Calculated properties

Meep, on r2SCAN+rVV10 with the gap of HSE06 gives NaAuP (Cmce) an extinction ratio of the wire grid at 193 nm of 15.1 dB and a transmission of the wire grid at 193 nm of 26 %.